First-principles data

Formula & Space group & Method & Remark & Electron band mass [m0] \\
\hline
ZrHf$_{2}$S$_{3}$Se$_{3}$ & P3m1, no. 156 & rVV10 & - & 0.60 \\
Be$_{2}$HgZnS$_{4}$ & P3m1, no. 156 & PBEsol+D3(BJ) & - & 0.22 \\
Mg$_{2}$PbS$_{3}$ & P-3m1, no. 164 & DFT-LDA & - & 0.38 \\
CdZn$_{3}$Se$_{2}$Te$_{2}$ & P3m1, no. 156 & r2SCAN meta-GGA & - & 0.11 \\
BiPSe$_{2}$I$_{2}$ & Pm, no. 6 & r2SCAN meta-GGA & - & 0.28 \\
Cd$_{4}$BeS$_{5}$ & I-4m2, no. 119 & r2SCAN meta-GGA & - & 0.20 \\
MgTiO$_{3}$ & Cmc2$_{1}$, no. 36 & r2SCAN meta-GGA & doubtful & 2.12 \\
SrSWO$_{6}$ & P3, no. 143 & DFT (PBEsol) & - & 1.76 \\
MgHfIrAl & F-43m & DFT (PBEsol) & - & 1.19 \\
KNaCa2F2Br4 & Amm2 & DFT-LDA & - & 0.37 \\
SnGeSi4 & P3m1 & r2SCAN meta-GGA & - & 0.28 \\
Rb$_{3}$SeO$_{4}$H & P-43m, no. 215 & r2SCAN meta-GGA & doubtful: two programs disagree under PBEsol & 0.89 \\
In$_{4}$PAs$_{3}$ & I-42m, no. 121 & r2SCAN meta-GGA & - & 0.02 \\
Rb$_{2}$SeI$_{6}$ & Fm-3m, no. 225 & DFT (PBEsol) & - & 0.18 \\
Ba$_{2}$YSbO$_{6}$ & R-3, no. 148 & DFT (PBEsol) & - & 0.41 \\
SrHOI & P6$_{3}$mc, no. 186 & r2SCAN+D4 & - & 0.36 \\